First-principles data

- clean TiN(100) surface, reaction Hacac → C5H7O2* + H* (by C-H scission, with the H going to the surface's N; Hacac = acetylacetone (enol)), 1.16 nm² surface unit cell, gas-phase pressure of 10 Pa: transition-state theory on optB88-vdW//r2SCAN+rVV10 (remark: r2SCAN+rVV10 missed its lab check on sticking probabilities; with estimated vibrations) log10 of the rate constant from the adsorbed state in s⁻¹ at 250 °C 1.6
- Cu native-oxide surrogate, Cu2O(100) with 5.6 bridging OH per square nanometer, reaction Ru(tmm)(CO)3 → Ru(tmm)(CO)2* + CO (Ru(tmm)(CO)3 = tricarbonyl(trimethylenemethane)ruthenium) at a full inhibitor layer of (dimethylamino)trimethylsilane (bound by SiMe3(NMe2) + H* → SiC3H9* + C2H7N; 2.8 per nm²), 1.43 nm² surface unit cell, gas-phase pressure of 10 Pa: transition-state theory on rev-vdW-DF2//r2SCAN+rVV10 (remark: not checked against measurements; from a constrained structure, not a true saddle; with estimated vibrations) log10 of the rate constant from the adsorbed state in s⁻¹ at 250 °C -26.0
- clean Cu(111), reaction Hacac → C5H7O2* + H* (by C-H scission; Hacac = acetylacetone (enol)), 0.88 nm² surface unit cell, gas-phase pressure of 10 Pa: transition-state theory on rev-vdW-DF2//r2SCAN+rVV10 (remark: this method missed its lab check on sticking probabilities) log10 of the rate constant from the adsorbed state in s⁻¹ at 250 °C 2.4
- methylated amorphous SiO2 with 2.8 × 10¹⁴ Si-CH3/cm² and 1.4 × 10¹⁴ OH/cm² (SiOCH model), reaction [CHO2]* + Ru(tmm)(CO)3 → [CHO2]Ru(tmm)(CO)2* + CO (Ru(tmm)(CO)3 = tricarbonyl(trimethylenemethane)ruthenium) at a full inhibitor layer of HCOOH (bound by HCOOH + OH* → CHO2* + H2O; 1.4 per nm²), 1.45 nm² surface unit cell, gas-phase pressure of 10 Pa: transition-state theory on optB88-vdW//r2SCAN+rVV10 (remark: not checked against measurements; an unconfirmed saddle; one patch of a glass that a learned potential made; the slab may have a lower form; with estimated vibrations) log10 of the rate constant from the adsorbed state in s⁻¹ at 250 °C -4.4
- amorphous HfO2 film surface with an areal OH density of 6.7/nm², reaction [CH3S]* + Hf(NMe2)4 → NMe2* + [CH3S]Hf(NMe2)3 (Hf(NMe2)4 = tetrakis(dimethylamido)hafnium) at a full inhibitor layer of methanethiol (bound by MeSH + OH* → CH3S* + H2O; 3.3 per nm²), 1.19 nm² surface unit cell, gas-phase pressure of 10 Pa: transition-state theory on HSE06-D3(BJ)//r2SCAN+rVV10 (remark: not checked against measurements; from a constrained structure, not a true saddle; one patch of a glass that a learned potential made; the products lie above the transition state; with estimated vibrations) log10 of the rate constant from the adsorbed state in s⁻¹ at 250 °C 5.4
- clean W(110), reaction MoCp2H2 → C10H11Mo* + H* (by C-H scission; MoCp2H2 = bis(cyclopentadienyl)dihydridomolybdenum) at a full inhibitor layer of acetic acid (bound by AcOH → C2H3O2* + ½ H2; 7.4 per nm²), 1.48 nm² surface unit cell, gas-phase pressure of 10 Pa: transition-state theory on rev-vdW-DF2//r2SCAN+rVV10 (remark: not checked against measurements; from a constrained structure, not a true saddle; with estimated vibrations) log10 of the rate constant from the adsorbed state in s⁻¹ at 250 °C -64.3
- amorphous Al2O3 film surface with an areal OH density of 7.2/nm², reaction O-[C4H12NSi]* + MoCl5 → O-MoCl4* + [C4H12NSi]Cl at a full inhibitor layer of bis(dimethylamino)dimethylsilane (bound by SiMe2(NMe2)2 + H* → SiC4H12N* + C2H7N; 1.8 per nm²), less one molecule per cell,, 1.11 nm² surface unit cell, gas-phase pressure of 10 Pa: transition-state theory on optB88-vdW//r2SCAN+rVV10 (remark: not checked against measurements; an unconfirmed saddle; one patch of a glass that a learned potential made; other bonds change too; the slab has a lower form; with estimated vibrations) log10 of the rate constant from the adsorbed state in s⁻¹ at 400 °C 7.1
- amorphous Si3N4 with 4.3 NH2 and 4.3 NH per nm², reaction Ru(tmm)(CO)3 → Ru(tmm)(CO)2* + CO (Ru(tmm)(CO)3 = tricarbonyl(trimethylenemethane)ruthenium) at a full inhibitor layer of hexafluoroacetylacetone (enol) (bound by Hhfac + NH2* → C5HO2F6* + NH3; 1.7 per nm²), 1.16 nm² cell, gas at 10 Pa: transition-state theory on rev-vdW-DF2//r2SCAN+rVV10 (remark: not checked against measurements; an unconfirmed saddle; its edge-sharing tetrahedra may be unusually reactive; one patch of a glass that a learned potential made; the slab has a lower form; with estimated vibrations) log10 of the rate constant from the adsorbed state in s⁻¹ at 250 °C -11.3